MACE-MPA-0 (machine-learned potential) predicts that intermetallic Zr6VGa2(10-10) surface in P-62m, No. 189 (film 19.6 angstroms in thickness) has a surface energy per unit area of 1.54 J/m². DFT-PBEsol gives intermetallic Ir2Co2NiAl5 in P2/m, No. 10 a B0 of 209 GPa. DFT-PBEsol gives intermetallic NiPd2Zn3 in P4/mmm, No. 123 an average DOS within approximately ±0.4 eV of the Fermi level of 0.292 states/eV per atom. GW (G0W0@r2SCAN) gives neutral V(O) (next to 1 Hf and 2 Sn) in HfSn2GeO8 in P-4m2, No. 115 (simulation box of 24 atoms) a calculated widest DOS gap near the Fermi level EF of 3.728 eV and a calculated highest occupied to lowest unoccupied eigenvalue gap of 3.728 eV. MACE-MPA-0 (machine-learned potential) predicts that MoRu2 in P63/mmc has an atomic volume of 14.4 Å3/atom. r2SCAN+SOC gives intermetallic Mg3Au2Zn2(110) surface in Cmmm, No. 65 (film 11.9 angstroms in thickness) (remark: doubtful: it includes the strain energy of another functional's geometry) a surface energy per unit area of 1.13 J/m². DFT-r2SCAN predicts that tin(IV) oxide in C2/m, No. 12 has a formation energy per atom of -1.80 eV atom⁻¹. Experiment gives SnO2 (tetragonal, P42/mnm) a formation enthalpy of -580.7 kJ/mol (298 K). DFT-PBEsol gives AgSnCl3 (silver tin chloride) in R-3, No. 148 a B0 of 30 GPa. DFT-r2SCAN gives Ba2La2CoTe2O12 in R-3 a formation energy per atom of -2.42 eV atom⁻¹. DFT (LDA) predicts that neutral V(Ga) (4-fold site) in intermetallic Ca2Ir4ZnGa3 in P-4m2, No. 115 (simulation box of 30 atoms) has an average DOS within approximately ±0.4 eV of the Fermi level of 0.558 states/eV per atom. DFT-HSE06 predicts that rubidium aluminate(110) surface in I-42d, No. 122 (film 15.8 angstroms in thickness) has a VBM depth below vacuum of 5.56 eV. DFT-PBEsol predicts that Zr4BTe4 in C2/m, No. 12 has a B0 of 65 GPa. DFT-PBEsol gives ScInS2 in P63/mmc a lowest optical-branch frequency at the BZ center (negative for an imaginary mode) of 36.93 1/cm. DFT-PBEsol gives neutral Pt(B) in PtNi2B (platinum nickel boride) in Cmcm, No. 63 (24-atom simulation cell, with respect to the elemental phases) an E_f of 3.99 eV. r2SCAN+SOC gives Au2Cu2Sn in P4/mbm an average DOS within approximately ±0.4 eV of the Fermi level of 0.257 states/eV per atom. DFT-r2SCAN gives neutral Lu(Rh) (next to 6 Lu and 3 Sn) in intermetallic LuRhSn in P31m, No. 157 (27-atom simulation cell, with respect to the elemental phases) an E_f of 2.75 eV. DFT-r2SCAN predicts that MgZn2SSe2 in Imm2, No. 44 has a lattice parameter along the a axis of 3.994 angstrom, a lattice constant b of 4.013 angstrom and a c-axis lattice parameter of 17.02 angstrom. PET-OMat-S (machine-learned potential) predicts that Mg2Pd6B (magnesium palladium boride) in Fm-3m, No. 225 has an atomic volume of 14.9 Å3/atom. DFT-HSE06 gives the (100) surface of GeS2 in Fdd2 (9.2 Å film) a surface energy per unit area of 0.41 J/m². DFT-PBEsol gives Pb2CdSSe2(100) surface in I4mm, No. 107 (film 8.4 angstroms in thickness) an EA of 3.88 eV. DFT-r2SCAN predicts that Ga(Si) (next to 4 Ni and 6 V) in VNiSi (vanadium nickel silicide) in P3m1, No. 156 (substitution level 1/12) (remark: doubtful) has a substitution energy of 0.45 eV. DFT-HSE06 predicts that Y substituting for W in W2B in I4/mcm (1 in 16) has an average DOS within approximately ±0.4 eV of the Fermi level of 0.386 states/eV per atom. DFT-r2SCAN predicts that neutral B(i) in Ba2Pt3ZnSi4 (barium platinum zinc silicide) in P-4m2, No. 115 (simulation box of 30 atoms) has an average DOS within approximately ±0.4 eV of the Fermi level of 0.409 states/eV per atom. PET-OMat-S+D3(BJ) (machine-learned potential) predicts that RhAsP(001) surface in P21, No. 4 (film 13.7 angstroms in thickness) has a surface energy per unit area of 1.52 J/m².